DFT results

θ-Al2O3 in C2/m, vacancy of O next to interstitial H, charge 0, spin 1/2, on the O site with 3 Al at a mean 1.79 Å, about Cs symmetry, nucleus: Al with 6 O at 1.85 to 2.00 Å, 3.25 Å from the atom with the most spin, mean of 2 alike by r²SCAN on HSE06 geometries (remark: this charge is never the stable one; the isotropic part lacks core polarization) => isotropic ²⁷Al hyperfine coupling a 18.4 MHz, axial ²⁷Al hyperfine coupling b (A∥ = a + 2b) 1.20 MHz
wurtzite aluminum nitride, Ir atom occupying an Al lattice site (Ir_{Al}), charge +1, spin 1/2, about C1 symmetry, nucleus: Al with 4 N at 1.87 to 1.92 Å, 3.17 Å from the atom with the most spin by HSE06 (remark: the isotropic part lacks core polarization) => isotropic ²⁷Al hyperfine coupling a 19.2 MHz, axial ²⁷Al hyperfine coupling b (A∥ = a + 2b) 1.25 MHz